DFT results

formula  case  functional  remark  energy of the saddle point relative to the starting site (without zero-point energy) [eV]
outward diffusion of F at the Mo/Si-terminated tetragonal MoSi2(110) surface  the most weakly bound atom of an adsorbed layer of 5.6 F atoms/nm² (3 per cell), with the others left on the surface, from its most stable site 2.15 to 4.3 Å deep to that on the surface  BEEF-vdW on rescaled rev-vdW-DF2 geometries  not checked against measurements; run without spin, though it may be magnetic; metastable, as a structure with a displaced host atom lies over 1 eV lower; a lower route may have been missed; the saddle leads to a state with a displaced host atom; not the effective barrier, as the route passes a lower minimum that would trap the atom  0.09